Computed values

When a Na-on-Rb substitution (Na$_\text{Rb}$) in alpha-RbN$_3$ (1 out of 8) is calculated with BEEF-vdW, the ΔE$_{sub}$ is 0.76 eV.
When a Pb-on-Si substitution (Pb$_\text{Si}$) in C54 TiSi$_2$ in #70 (1 out of 24) is calculated with HSE06 hybrid DFT, the ΔE$_{sub}$ is 2.61 eV.
When a Ti-on-Mn substitution (Ti$_\text{Mn}$) (8-fold site) in MnFe$_5$Ge$_3$ in #162 (1 out of 4) is calculated with r2SCAN meta-GGA (remark: doubtful), the ΔE$_{sub}$ is -0.88 eV.
We ran r²SCAN+D3(BJ)-ATM+SOC on an In-on-Si substitution (In$_\text{Si}$) in Sc$_7$Si$_2$Te$_2$ in #44 (1 out of 6) (remark: doubtful: it includes the strain energy of another functional's geometry) and found that its ΔE$_{sub}$ is 1.04 eV.
When a Ta-on-Nb substitution (Ta$_\text{Nb}$) in Cs$_2$NaNbOF$_5$ in #107 (1 out of 4) is calculated with r2SCAN meta-GGA (remark: doubtful: two programs disagree under PBEsol), the ΔE$_{sub}$ is 0.05 eV.
When a Mg-on-In substitution (Mg$_\text{In}$) (site 1 of 5) in In$_5$GaPSb$_5$ in #8 (1 out of 15) is calculated with r²SCAN+rVV10+SOC (remark: doubtful: it includes the strain energy of another functional's geometry), the ΔE$_{sub}$ is -0.08 eV.
We ran PET-MAD-S 1.6 (machine-learned potential) on a Te-on-Cd substitution (Te$_\text{Cd}$) in greenockite (CdS) (1 out of 24) and found that its ΔE$_{sub}$ is 3.56 eV.
We ran HSE06 hybrid DFT on a Ge-on-Ga substitution (Ge$_\text{Ga}$) (site 2 of 2) in alpha′-Ga$_2$S$_3$ in #9 (1 out of 12) (remark: doubtful: it includes the strain energy of another functional's geometry) and found that its ΔE$_{sub}$ is 2.42 eV.
We ran r2SCAN meta-GGA on Tl substituting for Sn in SnGaF5 in C2/c (1 in 4) (remark: doubtful: it includes the strain energy of another functional's geometry) and found that its ΔE$_{sub}$ is 1.48 eV.
When In substituting for Si in ε-FeSi in P213 (1 in 16) is calculated with PET-OMat-S (machine-learned potential), the ΔE$_{sub}$ is 3.26 eV.
When a substitutional As dopant (As$_\text{Au}$) in body-centered cubic Au (1 out of 32) is calculated with BEEF-vdW (remark: doubtful: it includes the strain energy of another functional's geometry), the ΔE$_{sub}$ is 0.76 eV.
We ran r2SCAN meta-GGA on Au substituting for Ni (next to 6 Al and 6 Ni) in Ni5Al3 in Cmmm (1 in 20) and found that its ΔE$_{sub}$ is 0.80 eV.
We ran HSE06 hybrid DFT on a Br-on-O substitution (Br$_\text{O}$) (next to 1 Mg and 3 Nb) in Mg$_3$Nb$_6$O$_{11}$ in #164 (1 out of 22) (remark: doubtful: it includes the strain energy of another functional's geometry) and found that its ΔE$_{sub}$ is 4.52 eV.
We ran DFT (PBEsol) on a Li-on-Ag substitution (Li$_\text{Ag}$) (next to 12 Ag) in ZrAg$_5$ in #12 (1 out of 30) and found that its ΔE$_{sub}$ is -0.67 eV.
When a Ru-on-Ir substitution (Ru$_\text{Ir}$) in IrNi$_2$Zn$_4$ in #139 (1 out of 4) is calculated with PET-OMat-S (machine-learned potential), the ΔE$_{sub}$ is 0.63 eV.
We ran DFT-LDA on an Al-on-Sn substitution (Al$_\text{Sn}$) (site 3 of 5) in ordered Sn$_{0.875}$Ge$_{0.125}$O in #99 (1 out of 14) (remark: doubtful: it includes the strain energy of another functional's geometry) and found that its ΔE$_{sub}$ is -1.45 eV.
We ran r²SCAN+rVV10 on Ru substituting for As (6-fold site) in As2Se3 in C2/m (1 in 12) and found that its ΔE$_{sub}$ is -0.38 eV.
When a Hf-on-Pd substitution (Hf$_\text{Pd}$) in Pd$_2$In$_3$ in #164 (1 out of 12) is calculated with mBEEF (remark: doubtful: it includes the strain energy of another functional's geometry), the ΔE$_{sub}$ is 2.13 eV.
When H substituting for O (2-fold site) in Rb3NaW2O8 in P-3m1 (1 in 16) is calculated with r²SCAN+D3(BJ)-ATM (remark: doubtful: it includes the strain energy of another functional's geometry), the ΔE$_{sub}$ is 5.18 eV.
We ran MACE-MPA-0 (machine-learned potential) on a Ge-on-Si substitution (Ge$_\text{Si}$) in CoPdSi in #129 (1 out of 8) and found that its ΔE$_{sub}$ is 0.68 eV.
When W substituting for Ta in TaNb5As2P4 in P1 (1 in 4) is calculated with DFT (PBEsol), the ΔE$_{sub}$ is 1.01 eV.
We ran DFT (PBEsol) on Mn substituting for Co in La5Co2Sn in Fmmm (1 in 8) and found that its ΔE$_{sub}$ is 0.95 eV.
We ran DFT-LDA on a Nb-on-Ti substitution (Nb$_\text{Ti}$) (14-fold site) in Ti$_6$Ga$_2$C in #189 (1 out of 18) (remark: doubtful: it includes the strain energy of another functional's geometry) and found that its ΔE$_{sub}$ is 0.36 eV.
When a B-on-C substitution (B$_\text{C}$) in TaMoCN in #164 (1 out of 8) is calculated with r²SCAN-L (remark: doubtful: it includes the strain energy of another functional's geometry), the ΔE$_{sub}$ is 0.50 eV.